r2SCAN+rVV10 predicts that the band of the In-O stretch of OH bonded to In and Zn (mixed with the Al-O stretch of O bonded to Al, Ga and In; Ga-O stretch of O bonded to Al, Ga and In; 2 modes per cell) at the reacting site after the step O-H* + O-AlMe2* → (O)2AlMe* + CH4 (earlier: AlMe3 monomer binds at O-H and loses Me as CH4) on amorphous InGaZnO4 with 6.9 OH per nm² (1.2 nm² cell) (remark: one small patch, and a learned potential made the glass; the product may have lower forms) has a mean internuclear distance r of the bonds taking part in the stretch of 2.079 Å. r2SCAN+rVV10 gives the band of the symmetric Ru-N stretch of N bonded to C and three Ru (mixed with the motion of the slab's own bonds; one mode per cell) at the reacting site after the step NMe2* → NMe* + CH3* (earlier: NMe2 is adsorbed alone) on clean Ru(0001) surface (cell area 1.0 nm²) (remark: the product may have lower forms) a mean internuclear distance r of the bonds taking part in the stretch of 2.011 Å, a longitudinal Cartesian force constant between the bonded atoms of 9.7 eV/Å² and a contrib. of named motion to band of 53 %. rev-vdW-DF2 gives the band of the antisymmetric N-H stretch of NH2 bonded to Si (the lower in wavenumber of 2 such; one mode per cell) at the reacting site before the step N-H* + HfCl4 → N-HfCl3* + HCl on amorphous Si3N4 with 4.3 NH2/nm² and 4.3 NH/nm² (cell area 1.2 nm²) (remark: one small patch, and a learned potential made the glass) a mean internuclear distance r of the bonds taking part in the stretch of 1.024 Å. rev-vdW-DF2 gives the band of the Si-O stretch of O bonded to Hf and Si (mixed with the Hf-O stretch of O bonded to Hf and Si; one mode per cell) at the reacting site before the step Hf-O-H* + TiCl4 → Hf-O-TiCl3* + HCl (earlier: HfCl4 binds at O-H and loses Cl as HCl, then H2O replaces the grafted group's Cl with OH, releasing HCl (three times)) on hydroxylated (101) face of α-cristobalite SiO2 with 4.9 OH nm⁻² present as single silanols (cell area 1.6 nm²) a mean internuclear distance r of the bonds taking part in the stretch of 1.621 Å.